r2SCAN gives Ti3NbGa2 (space group P-3m1, #164) an elastic constant (C11) of 255 GPa, an elastic constant (C12) of 99.1 GPa, an elastic constant (C13) of 75.6 GPa, an elastic constant (C33) of 232 GPa, an elastic constant (C44) of 70.1 GPa and an elastic constant (C14) of 1.1 GPa.
r2SCAN gives Y4Zn (space group C2/m, #12) an elastic constant (C11) of 77.5 GPa, an elastic constant (C12) of 29.5 GPa, an elastic constant (C13) of 17.9 GPa, an elastic constant (C22) of 95.5 GPa, an elastic constant (C23) of 28.3 GPa and an elastic constant (C33) of 83.5 GPa.
r2SCAN gives Ba2In2Ga (space group C2/m, #12) an elastic constant (C44) of 25.4 GPa, an elastic constant (C55) of 21.2 GPa, an elastic constant (C66) of 12.5 GPa, an elastic constant (C15) of -2.9 GPa, an elastic constant (C25) of -0.7 GPa and an elastic constant (C35) of -7.9 GPa.
r2SCAN+rVV10 predicts that GeSe2 (space group Fdd2, #43) has an elastic constant (C11) of 46.1 GPa, an elastic constant (C12) of 11.1 GPa, an elastic constant (C13) of 16.2 GPa, an elastic constant (C22) of 59.1 GPa, an elastic constant (C23) of 7.9 GPa and an elastic constant (C33) of 24.3 GPa.
r2SCAN gives NiIr3 (space group C2/m, #12) an elastic constant (C44) of 211 GPa, an elastic constant (C55) of 156 GPa, an elastic constant (C66) of 162 GPa, an elastic constant (C15) of -4.4 GPa, an elastic constant (C25) of 15.2 GPa and an elastic constant (C35) of -61.5 GPa.
r2SCAN+U gives La3CoO6 (space group Cmc2_1, #36) an elastic constant (C11) of 178 GPa, an elastic constant (C12) of 69.0 GPa, an elastic constant (C13) of 87.5 GPa, an elastic constant (C22) of 178 GPa, an elastic constant (C23) of 82.8 GPa and an elastic constant (C33) of 227 GPa.
r2SCAN predicts that Y2Ni3RhSi4 (space group P-4m2, #115) has an elastic constant (C11) of 261 GPa, an elastic constant (C12) of 79.9 GPa, an elastic constant (C13) of 121 GPa, an elastic constant (C33) of 241 GPa, an elastic constant (C44) of 100 GPa and an elastic constant (C66) of 76.1 GPa.
r2SCAN gives La2CoNi (space group Amm2, #38) an elastic constant (C11) of 76.3 GPa, an elastic constant (C12) of 35.6 GPa, an elastic constant (C13) of 28.9 GPa, an elastic constant (C22) of 76.8 GPa, an elastic constant (C23) of 28.4 GPa and an elastic constant (C33) of 44.7 GPa.